First-principles data

Li4SrN2 in I41/amd; r2SCAN meta-GGA; formation energy per atom -0.6 eV/atom
rhombohedral InAl4As4Sb in R3m; DFT-LDA; harmonic mean of the directional hole effective masses 0.218 mₑ; Hill-averaged shear modulus G_H 36.52 GPa; VRH Young's modulus 92.61 GPa; C11 121.5 GPa; C12 41.50 GPa
trigonal In3AlAs2Sb2 in P3m1, +2% uniaxial strain along [0001]; DFT-LDA; computed VBM–CBM gap 0.0 eV
Ir3Rh in Pm-3m; PBEsol+DMFT; computed VBM–CBM gap 0.0 eV